Simulation summary

With transition-state theory on optB88-vdW//r2SCAN+rVV10 (no better than guessing on published processes), we obtain for the initial uptake of bis(ethylcyclopentadienyl)ruthenium after the inhibitor (dimethylamino)trimethylsilane (100 Pa; a full layer wherever it stays) on uncovered Ru(0001) vs. AlN(0001) with fractional coverages of 0.75 for NH2 and 0.25 for NH3 on the outermost Al sites (p_precursor = 10 Pa) (remark: r2SCAN+rVV10 missed its lab check on sticking probabilities; first steps on ideal surfaces, not a film's selectivity; this approach missed its lab check on selectivity; uptake on AlN may be too low; uptake on Ru(0001) is rough) a log10 of the uptake rate on Ru(0001) over that on AlN (150 °C) of 29.1, a log10 of the uptake rate on Ru(0001) over that on AlN (250 °C) of 23.3 and a log10 of the uptake rate on Ru(0001) over that on AlN (350 °C) of 19.4.